Compound; Method; Remark; Result
Fm-3m TiC(100) on P42/mnm MgF2(100); r²SCAN+rVV10 with HSE06 band edges; this method failed a lab check: a barrier's change between two metals on one substrate; "electron injection barrier 3.47 eV; hole injection barrier 6.16 eV"
KLuS₂(0001) grown on KZnF₃(100), coincidence cell 2; r²SCAN+rVV10; -; "work of separation (WoS) 0.766 J m⁻²; d_min (film–substrate) 2.31 Å; interface dipole potential step ΔV -2.78 eV"
Sn(100)/Zr₃N₄(100) contact; r²SCAN+rVV10 with HSE06 band edges; this method failed a lab check: a barrier's change between two metals on one substrate; "electron injection barrier 0.241 eV; hole injection barrier 1.71 eV"
LaNi₂(111) grown on ε-GaSe(0001); r²SCAN+rVV10; -; "d_min (film–substrate) 2.31 Å; interface dipole potential step ΔV -2.28 eV"